DFT results

Zr5Rh2In4 [Pbam], In and Zr on each other's sites, charge: 0 by DFT (r2SCAN) → formation energy of a close antisite pair 2.00 eV